According to PET-OMat-S (machine-learned potential), a neutral H interstitial in 2H-SiC (space group P63mc) (48-atom cell, C-rich) has a defect formation energy of 2.7 eV.
According to GGA-PBEsol, the (100) surface of MgHg2Te3 (space group I-4m2) (6.9 Å film) has an ionization potential of 5.1 eV.
According to r²SCAN, a (11-20)-oriented surface of ordered In<sub>0.5</sub>Ga<sub>0.5</sub>Te (space group R-3m) (4.3 Å film) has a mean distance to the nearest neighbour of 2.872 Å, a distance between the film's outermost nuclei of 2.879 Å and a shortest distance between two atoms of 2.835 Å.
According to r²SCAN, a (100)-oriented surface of GeSi<sub>2</sub>C<sub>2</sub>Sn (space group I-4m2) (5.2 Å film) (remark: doubtful: the cells may differ in a second way, such as a distortion that only some of them made, so their differences needn't come from the stated change) has a surface energy of 1.6 J/m².
At the GW (G0W0@PBE) level, ordered AlSb<sub>0.75</sub>P<sub>0.25</sub> (space group P-43m) shows a calculated band gap of 1.3 eV.
At the r²SCAN level, a (100)-oriented slab of CoNiCu (about 12 Å thick ({0001} on the underlying hexagonal axes)) shows a net moment of 0.8 μB per atom.
According to GGA-PBE, a (11-20)-oriented surface of HfMoN<sub>2</sub> (space group P-6m2) (8.9 Å film) has a mean distance to the nearest neighbour of 2.124 Å, a distance between the film's outermost nuclei of 7.587 Å and a shortest distance between two atoms of 2.019 Å.
At the GGA-PBEsol level, PtNiGe<sub>2</sub> (space group Pmn2<sub>1</sub>) shows a density of states within about 0.2 eV of the Fermi level of 0.318 states/eV per atom.